Computed values

formula	system	theory	remark	reverse barrier [eV]
Si dangling-bond defect with one Si-Ge and two Si-Si back bonds near the interface between nitrided SiO$_2$ and (110)-oriented Si$_{0.75}$Ge$_{0.25}$ epitaxially strained to Si	0.6 Å into the Si0.75Ge0.25 from interface 1, total charge 0, reaction: Si• + H2 → Si-H + H	LC-ωPBE	one path at one site in one model; the released atom ends up bonded, not free; an end point may not be fully relaxed; more than one step, with one saddle converged; the path dips below its end; the same calculation in HSE06 missed its lab check	0.57
O₂Si≡Si• centre near the SiO$_2$/Si(001) interface, model 2	0.9 Å into the amorphous SiO2 from interface 1, total charge 0, reaction: Si• + H2O → Si-OH + H	LC-ωPBE	one path at one site in one model; the bonds that change differ from those named; not checked against measurements	0.99